Simulation summary

Within PET-OMat-S (machine-learned potential), cubic trimanganese silicide [#221] is found to have a bulk modulus of 106 GPa.

Within MACE-MPA-0 (machine-learned potential), cubic YAgCuCd [#216] is found to have a bulk modulus of 68 GPa.

Within PET-OMat-S (machine-learned potential), rhombohedral Zr2Ta3Cr [#166] is found to have a bulk modulus of 145 GPa.

monoclinic C5H5BrIN [#11] was studied in rVV10, where its bulk modulus equals 14 GPa.

orthorhombic Sr2Rh2Fe [#71] was studied in PET-OMat-S (machine-learned potential) (remark: not the ground state), where its bulk modulus equals 61 GPa.

Within PET-OMat-S (machine-learned potential), orthorhombic SrMg2Ag [#63] is found to have a bulk modulus of 29 GPa.

rhombohedral Ba3PtPd8 [#166] was studied in DFT (r2SCAN), where its bulk modulus equals 99 GPa.

Within PET-OMat-S (machine-learned potential), tetragonal Ba2CoKN [#123] is found to have a bulk modulus of 36 GPa.